DFT results

We ran HSE on an O vacancy with 2 N in place of 2 O beside it near the interface of amorphous Al2O3 on amorphous InGaZnO4 (0.4 Å into the amorphous Al2O3 from interface 2) (remark: one site in one model; the defect moves or rebonds away from this site; this method missed its lab check) and found that its A_iso(14N) of the atom with the highest spin population, q = +1 is 25.0 MHz. We ran HSE on an O vacancy with added NH near the interface of amorphous HfO2 on amorphous In2O3 (5.4 Å into the amorphous HfO2 from interface 1) (remark: one site in one model; this method missed its lab check) and found that its A_iso(14N) of the atom with the highest spin population, q = +1 is 27.4 MHz. We ran HSE on a near-interface N dangling bond back-bonded to three Ga for Si3N4 on polar Al0.25Ga0.75N faces (1.0 Å into the Al0.25Ga0.75N from interface 2, the N face, (000-1), of Al0.25Ga0.75N against Si3N4) (remark: one site in one model; this method missed its lab check) and found that its A_iso(14N) of the atom with the highest spin population, q = 0 is 39.4 MHz. When V_Ga near the interface of pseudomorphic Al0.5Ga0.5N on GaN(0001) (6.0 Å into the Al0.5Ga0.5N from interface 2, the N face, (000-1), of GaN against Al0.5Ga0.5N, at a site bonded to 4 N) is calculated with HSE (remark: one site in one model; this method missed its lab check), the A_iso(14N) of the atom with the highest spin population, q = -2 is 31.7 MHz. We ran HSE on missing O atom with N added, near the boundary of amorphous Al2O3 on amorphous InGaZn4O7 (1.0 Å into the amorphous InGaZn4O7 from interface 1) (remark: one site in one model; this method missed its lab check) and found that its A_iso(14N) of the atom with the highest spin population, q = 0 is 25.3 MHz. We ran HSE on missing O atom with N added, near the boundary of amorphous HfO2 on amorphous InGaZn4O7 (1.0 Å into the amorphous HfO2 from interface 1) (remark: one site in one model; this method missed its lab check) and found that its A_iso(14N) of the atom with the highest spin population, q = 0 is 22.3 MHz. We ran HSE on a near-interfacial (V_O + NH) defect in a-SiO2/a-InGaZnO4 heterostructure model 2 (0.5 Å into the amorphous InGaZnO4 from interface 1) (remark: one site in one model; the passivant doesn't stay bonded at the defect; this method missed its lab check) and found that its A_iso(14N) of the atom with the highest spin population, q = +4 is 26.7 MHz.